Simulation summary

| Formula | System | Method | Remark | Result |
|---|---|---|---|---|
| a-InGaZnO4 with 6.9 OH/nm² | reaction O-AlMe2* + H2O → O-AlMe(OH)* + CH4 (co-reactant's ligand exchange; following O-H* + AlMe3 → O-AlMe2* + CH4; the grafted Al is bonded to one O and one OH of the surface), in-plane supercell area 1.16 nm² | r²SCAN+rVV10 | one patch of a glass that a learned potential made; other bonds change too | length of the newly formed Al-O bond in the product 1.74 Å; length of the newly formed H-O bond in the product 0.97 Å |
| a-SiO2 with 4.1 OH/nm² | reaction O-H* + AlMe2(OiPr) → O-AlMe(OiPr)* + CH4 (first ligand exchange), in-plane supercell area 1.45 nm² | r²SCAN+rVV10 | one patch of a glass that a learned potential made; the reference surface relaxed to a lower form | length of the newly formed Al-O bond in the product 1.73 Å |